First-principles data

1. monoclinic Cu4Hg2Cd5S9 in C2: r2SCAN ΔEf -0.49 eV atom⁻¹